Simulation summary

| formula | space group | case | theory | remark | result |
|---|---|---|---|---|---|
| Y3Li4Ge4 | Immm | on the lattice of Y3Cu4Ge4 | vdW-DF2 | - | density of states within about 0.4 eV of the Fermi level 0.242 states/eV per atom |
| RbTlAg2Te2 | P-3m1 | P-3m1 order with 62% unlike pairs | PBEsol | - | energy relative to the P-3m1 order with 25% unlike pairs 11.66 meV/atom |
| Sc4GeAsTe2 | P2/m | - | PET-OMat-S (machine-learned potential) | without LO-TO splitting | highest zone-center phonon frequency 245 cm-1 |
| tetragonal SrIr₂P₂ | I4/mmm | +1.5% uniaxial strain along [110] | HSE06 | - | density of states within about 0.2 eV of the Fermi level 0.327 states/eV per atom; energy relative to the unstrained cell 3.900 meV/atom; uniaxial stress, positive in tension 4.442 GPa |